Computed values

With PBEsol with a finer k-mesh on r2SCAN+rVV10 geometries, we obtain for an MFM capacitor at V = 0 (film: Pca21 Hf0.5Zr0.5O2 (111), both electrodes: Ru (0001)) (6 cation planes thick, ordered alloy, hcp Ru strained to fit the film, abrupt single-domain model, polarization counted from cubic fluorite, with 1/2 O removed and 1/2 F added for each outermost cation at its top interface, polarized away from the top interface) (remark: not checked against measurements; includes any change in the interface's reconstruction) an energy change from the stoichiometric interface (relative to O2 and F2 at 0 K, uncorrected) of 0.05 eV per O replaced. Calculations on a N2_i molecule in a-In-Ga-Zn-O at an In:Ga:Zn atomic ratio of 1:2:1 (at a site beside a void where it rests at charge 0 as an N2 molecule, with N bonded to In at 2.53 Å, and N bonded to In at 2.50 Å, Fermi level at the conduction band minimum, against N2 gas) with DD-PBE0 (remark: a learned potential made the glass; not checked against measurements; without dispersion; one site in one model) yield an energy required to form the defect in charge state 0 of 0.92 eV. With ωB97M-V//ωB97X-D3(BJ), we obtain for the gas-phase dissociation Mo(NtBu)2H⁺ → Mo(NtBu)H⁺ + NtBu (remark: not checked against measurements; the double hybrid and the other functionals disagree) a ΔE of dissociation at 0 K of 4.55 eV. Calculations on TiF4 adsorbed on bare Cu(111) (coverage 1.14 per nm², intact) with r2SCAN+rVV10 yield a Bader net charge on the adsorbed molecule or its fragments of -0.11 e and a work function shift upon adsorption of -0.03 eV. Calculations on the gas-phase dissociation PtBr⁺ → Pt + Br⁺ with ωB97M-V//ωB97X-D3(BJ) (remark: not checked against measurements; includes a large, rough spin-orbit shift; a ground state's spin is unsure) yield a ΔE of dissociation at 0 K of 5.27 eV. With a collision-limit estimate on PBE0-D3(BJ), we obtain for the gas-phase reaction Zn(iPr)Cl → ZnCl + iPr (remark: not checked against measurements) an upper-bound log10 k(p→∞) at 200 °C, with k in s⁻¹ of -9.0, an upper-bound log10 k(p→∞) at 300 °C, with k in s⁻¹ of -4.2 and an upper-bound log10 k(p→∞) at 400 °C, with k in s⁻¹ of -0.8. With LC-ωPBE-D3(BJ)/SMD//B3LYP-D4, we obtain for Al(OH)2(H2O)–NHAl(OH)2(H2O) + H2O (aqueous Al–N cleavage assisted by NH3, AlN cluster model) (reactants plus 3 explicit H2O, etchant conc. 1 M, hydrolysis route) (remark: this method missed its lab check; the metal has fewer neighbors than in many solids, so may react far more easily than its film; the metal may hold too few waters; ωB97M-V's barriers on metals are below measured ones; forms with a further bridge, which can be much lower, were left out) a Gibbs free energy barrier at 25 °C (largest rise from the reactants or any preceding minimum) of 56.6 kJ/mol and a log10 k (Eyring, per bond, k in s⁻¹, 25 °C, 1 M etchant) of 2.9. With HSE06 ΔSCF on r2SCAN geometries, we obtain for an In atom (neighbours O at 2.08, 2.10, 2.14, 2.16 and 2.25 Å; nearest metal In at 3.16 Å; 2.79 Å from the defect) at interstitial H (charge +1; as a hydroxyl; nearest metals Zn at 2.4 Å, In at 2.8 Å, Zn at 2.8 Å, Zn at 2.8 Å and In at 2.9 Å) in indium zinc oxide (amorphous, 1 In per 5 Zn) (remark: not checked against measurements; a learned potential made the glass; includes a lasting rearrangement of the glass; without the cell's charged background, about 0.2 eV higher per unit of positive charge) an In 3d XPS binding energy shift vs. the mean over In atoms in the defect-free film of -0.02 eV.